Compound & Space group & Case & Functional & Result \\
\hline
δ-titanium nitride & - & +2% (001) biaxial strain, out-of-plane dimension fixed & RPBE & N(E) within ~0.2 eV of E$_F$ 0.466 states/eV per atom; mean Fermi velocity ⟨v$_F$⟩ 6.539 10⁵ m/s; E$_{strain}$ 15.15 meV/atom; mean in-plane normal stress in the tension-positive convention 11.38 GPa \\
AlGa3O6 & Cm & +0.75% biaxial strain in the (001) plane & DFT-PBEsol & longest O bond length in the first coordination shell 2.079 Å; out-of-plane strain normal to (001) -0.458 % \\
AlGa$_2$N$_3$ & Imm2, #44 & +1% uniaxial deformation along [010] & DFT-PBEsol & ε(0) 10 \\
Ga$_2$Nb$_3$ & P4/mbm, #127 & fixed Zr$_3$Ga$_2$ cell & DFT (LDA) & N(E) within ~0.2 eV of E$_F$ 0.490 states/eV per atom \\